Calculated properties

amorphous Ga-Zn oxide (Ga:Zn = 5:1), O atom (bonded to 2 Ga and 1 Zn; 2.94 Å from the defect) at an O vacancy (charge +2; the missing O was bonded to 2 Ga and 1 Zn; nearest metals Ga at 2.1 Å, Ga at 2.5 Å, Zn at 2.6 Å, Ga at 2.9 Å and Ga at 3.3 Å) / LAK on r²SCAN geometries (remark: such values missed their lab check; a learned potential made the glass; includes a lasting rearrangement of the glass) / ¹⁷O quadrupolar coupling constant C_Q: 5.75 MHz
amorphous In-Ga-O with In:Ga = 3:1, O atom (bonded to 4 In; 2.98 Å from the defect) at an O vacancy (charge 0; the missing O was bonded to 4 In; nearest metals In at 1.8 Å, In at 2.0 Å, In at 2.4 Å, In at 2.6 Å and In at 3.3 Å) / LAK on r²SCAN geometries (remark: such values missed their lab check; a learned potential made the glass; it may ionize in a larger cell) / ¹⁷O quadrupolar coupling constant C_Q: -2.26 MHz
amorphous Ga-Zn-O with Ga:Zn = 1:1, O atom (of a hydroxyl; neighbours Zn at 1.92 Å (which has 3 O), Zn at 1.96 Å (4 O), Zn at 2.38 Å (6 O); H at 0.977 Å; 0.98 Å from the defect) at interstitial H (charge -1; as a hydroxyl; nearest metals Zn at 2.4 Å, Zn at 2.5 Å, Ga at 2.6 Å, Ga at 2.7 Å and Zn at 2.7 Å) / r²SCAN (remark: such values missed their lab check; a learned potential made the glass; metals trap two of the electrons; includes a lasting rearrangement of the glass) / ¹⁷O quadrupolar coupling constant C_Q: -5.07 MHz / asymmetry parameter η of the electric field gradient tensor: 0.43
reduced-density amorphous InGaZnO4 (ρ = 4.75 g cm⁻³), O atom (bonded to 1 In, 1 Ga and 2 Zn; 2.64 Å from the defect) at an O vacancy holding one H (charge -1; as H on metal; the missing O was bonded to 2 In, 1 Ga and 1 Zn; nearest metals In at 1.7 Å, Ga at 2.0 Å, In at 2.4 Å, Zn at 2.7 Å and Zn at 3.4 Å) / r²SCAN (remark: such values missed their lab check; a learned potential made the glass; it may ionize in a larger cell; metals trap two of the electrons, and in HSE06 such forms are almost never as stable as charge +1) / ¹⁷O quadrupolar coupling constant C_Q: -2.79 MHz / asymmetry parameter η of the electric field gradient tensor: 0.56